Calculated properties

orthorhombic ordered CdS₀.₂₅Se₀.₅Te₀.₂₅ in Pmm2, orthorhombic by PET-OMAD-S (machine-learned potential) -> E_form -0.52 eV atom⁻¹
MgLaPd2Ga in I-4m2 by MACE-MPA-0 (machine-learned potential) -> G_Hill 17.00 GPa, modulus of elasticity (Hill average) 47.06 GPa, single-crystal elastic constant C11 78.57 GPa, single-crystal elastic constant C12 60.73 GPa, single-crystal elastic constant C13 60.29 GPa, single-crystal elastic constant C33 91.44 GPa
monoclinic ordered Ga₀.₇₅Al₀.₂₅As in Cm, monoclinic, cell parameters taken from Ga₃AlP₄ by DFT-HSE06 -> calculated Eg^dir 1.127 eV [measured: Ga0.75Al0.25As (alloy, F-43m): band gap = 1.81 eV (film, 300 K, direct, reflectivity)]
rhombohedral Ag₂HfWO₆ in R3̄, rhombohedral by DFT-HSE06 -> calculated Eg^dir 3.214 eV, harmonic average of the effective mass of holes over crystal directions 2.096 m_0, G_Hill 79.00 GPa, modulus of elasticity (Hill average) 205.9 GPa, single-crystal elastic constant C11 285.2 GPa, single-crystal elastic constant C12 97.63 GPa
monoclinic ordered Rb₀.₅Na₀.₅IO₃ in Pm, monoclinic by HSE12s -> softest optical mode frequency at q = 0 (negative if unstable) -45.05 1/cm
Sc2NbSi2 in P4/mbm by DFT-HSE06 -> volume 17.9 Å³ per atom
trigonal Sn₃Pb₃Si₂ in P3m1, trigonal, +0.5% isotropic strain within the (0001) plane by PET-OMat-S (machine-learned potential) -> volume 34.7 Å³ per atom
rhombohedral Zr₂TiTe₆ in R3̄, rhombohedral by DFT (LDA) (remark: doubtful: it includes the strain energy of another functional's geometry) -> E_form -0.79 eV atom⁻¹
tetragonal ScAg₂Si₂ in I4/mmm, tetragonal by SevenNet-l3i5 (machine-learned potential) -> incompressibility 101 GPa
monoclinic Ca₂PbWO₆ in C2/m, monoclinic by DFT-HSE06 -> mean separation ⟨d⟩ between calcium and its 5 closest neighbors 2.357 Å, mean separation ⟨d⟩ between lead and its 5 closest neighbors 2.486 Å
trigonal ordered ZnS₀.₅Te₀.₅ in P3m1, trigonal, uniaxial [112̄0] strain of +1% by DFT-PBEsol -> calculated Eg 0.33 eV [measured: unstrained ZnS0.5Te0.5 (alloy): band gap = 2.36 eV]
cubic MgZrRuRh in F4̄3m, cubic by DFT-PBEsol -> Debye temperature from elastic wave velocities 394.0 K